Calculated properties

With DFT (r2SCAN), we obtain for mode I cleavage on (001) in copper dialuminide (CuAl$_{2}$) [I4/mcm] (C16 type) (remark: this method missed its lab check; leaves out plastic flow and lattice trapping) a Griffith mode-I fracture toughness of 0.65 MPa m^0.5. Calculations on mode I cleavage on (100) in barium stannate (BaSnO$_{3}$) [Pm$\bar{3}$m] (cubic perovskite (Pm-3m)) with DFT (r2SCAN) (remark: this method missed its lab check; may depend on the slab's thickness; leaves out plastic flow and lattice trapping) yield a Griffith mode-I fracture toughness of 0.80 MPa m^0.5.